With CCSD(T) with measured sublimation enthalpies, we obtain for Mo(s) formation from Mo(CH2CHCH2)4(g) and 2 CH3CH(CH3)OH(g) with 2 CH3C(CH3)O(g) and 4 CH3CHCH2(g) as by-products a reaction enthalpy at 298 K of -1.30 eV.
With transition-state theory on HSE06-D3(BJ)//r2SCAN+rVV10, we obtain for the reaction OH* + MeSH → SMe* + H2O (MeSH = methanethiol) on amorphous HfO2 with 6.7 OH/nm² (1.19 nm² cell, gas at 10 Pa) (remark: r2SCAN+rVV10 missed its lab check on sticking probabilities; an unconfirmed saddle; one patch of a glass that a learned potential made; the product isn't quite the equation's; the saddle may be that of another motion; with estimated vibrations) a lg(r_net / s⁻¹) per site, competing pathways excluded, T = 150 °C of 3.7, a lg(r_net / s⁻¹) per site, competing pathways excluded, T = 250 °C of 3.7, a lg(r_net / s⁻¹) per site, competing pathways excluded, T = 350 °C of 3.5 and a lg(r_net / s⁻¹) per site, competing pathways excluded, T = 450 °C of 3.2.
Calculations on initially bare α-Al2O3(0001), after replacing 2.9 O per nm² by 2 Cl each (1.37 nm² cell) with r2SCAN+rVV10 yield a broken backbonds per supercell of 0.0.
With r²SCAN, we obtain for an In atom (bonded to 6 O; 2.93 Å from the defect) at interstitial H (charge -1; as H on metal; nearest metals In at 1.8 Å, In at 2.5 Å, In at 2.9 Å, In at 3.2 Å and Zn at 3.3 Å) in amorphous mixed oxide of indium, gallium and zinc in the atomic proportions 2:1:3 (remark: such values missed their lab check, which had only other elements; a learned potential made the glass; usually not the lowest form at this charge) a nuclear quadrupole interaction constant C_Q(¹¹⁵In) of -99 MHz and an EFG asymmetry parameter η of 0.54.
With r2SCAN + Landauer transport, we obtain for N solutes at the symmetric Σ11 (113)[1-10] tilt boundary in fcc Rh (interstitial, 1.19 solute atoms per nm²) (remark: this method missed its lab check on pure metals' clean boundaries; may not be converged) a ΔRA relative to the clean boundary of 0.042 fΩ m², a resistance-area product of 0.236 fΩ m², a mean electron reflection probability of 35.8 % and a ballistic Landauer conductance per unit area of 1.517 ×10¹⁵ S/m².
Calculations on gaseous InH3(NMe3)⁻ (doublet, in loosely held pieces, anion of: trihydrido(trimethylamine)indium) with ωB97X-D3(BJ) (remark: the ion is at best metastable) yield a stockholder (Hirshfeld) charge on In of -0.23 e and a spin population (Hirshfeld) of the indium atom of 0.83.
With PBE0-D3(BJ)//ωB97X-D3(BJ), we obtain for the gas-phase EI fragmentation pathway SiFBrI + e⁻ → SiBrI + F⁺ + 2e⁻ (remark: not checked against measurements) a 0 K thermochemical threshold energy of 22.09 eV.
Calculations on the reaction WOF2⁺(g) → WF2⁺(g) + O(g) with ωB97M-V//ωB97X-D3(BJ) (remark: not checked against measurements) yield an energy of dissociation at 0 K of 6.66 eV.
With PBE0-D3(BJ), we obtain for gaseous CrI3 a r(Cr-I) between the central atom and the ligand of 2.485 Å, a partial charge on the central Cr from IAO population analysis of 0.93 e and a Bader partial charge on the Cr centre of 1.18 e.
Calculations on the etch step (*O)2SiF2 + CF4(g) → (*O)SiF3 + *OCF3 (CF4 breaking the Si-O back bond; once the site has reacted with 1 HF) on amorphous SiO2 with a surface OH density of 4.1 nm⁻² (at the Si that starts bonded to F at 1.57, F at 1.58, O at 1.60 and O at 1.61 Å, whose 1.61 Å bond breaks, 1.45 nm² cell) with r2SCAN+rVV10 (remark: one patch of a glass that a learned potential made; one site of one small amorphous model; the surface is metastable, as it has a lower form) yield a highest occupied level of the slab relative to the vacuum level before reaction of -8.03 eV, an energy of the lowest unoccupied state of the initial slab, referenced to vacuum of -1.70 eV and a μ_⊥(TS) − μ_⊥(initial surface) per cell, positive toward the vacuum of 0.01 e Å.
With rev-vdW-DF2//r2SCAN+rVV10, we obtain for the reaction SnCl4(g) + H* → SnCl3* + HCl(g) (exchange with a surface group; the two bonds swap partners) at a surface Ge atom next to Ge on Si(001) surface with a 2×1 surface unit cell and H termination (2.36 nm² cell) (remark: not checked against measurements; other bonds change too) an activation energy with respect to the adsorbed reactant of 0.89 eV, a TS energy vs. separated reactants of 0.54 eV, a backward barrier from the adsorbed products of 1.41 eV and a maximum uphill energy along the full pathway through desorption, from any state to any later one of 0.89 eV.
Calculations on Al(CH3)Cl(a) → AlCl(a) + CH3(a) on the ruthenium (0001) surface with optB88-vdW//rev-vdW-DF2 (remark: this method puts whole depositions too far uphill) yield a ΔE of reaction with adsorbates at infinite separation of -0.21 eV.
With ωB97M-V without VV10//ωB97X-D3(BJ), we obtain for gaseous RhO3 (name: rhodium trioxide) (remark: spin-contaminated) a permanent electric dipole moment of 0.49 D.
With HSE06, we obtain for a F monovacancy in α-calcium difluoride (in its lowest form at each charge) (remark: the supercell may bias an open shell's anisotropy; not checked against measurements) a biaxial strain coefficient of the formation energy, (001) plane, tensile strain positive, charge state q = 0 of -9 meV/% and a dE_f/dε (uniaxial stress ∥ [110], tensile ε > 0, q = 0) of -2 meV/%.
Calculations on gaseous Ga(acac) (name: (acetylacetonato)gallium) with PBE0-D3(BJ)//ωB97X-D3(BJ) (remark: not checked against measurements) yield a VIE of 8.44 eV, an adiabatic ionization energy of 7.82 eV, an EA_adiab of 0.29 eV and a vertical electron detachment energy of the anion of 0.65 eV.
Calculations on gaseous YCl2(OEt) (name: dichloro(ethoxo)yttrium) with ωB97M-V//ωB97X-D3(BJ) yield an Y 5s character of the excess-electron orbital in the relaxed anion of 46 %, an Y 4d character of the excess-electron orbital in the relaxed anion of 27 %, a proportion of the additional electron's orbital in the relaxed negative ion not described by the free atoms' occupied shells of 25 % and an excess-electron orbital RMS radius (optimised anion) of 2.3 Å.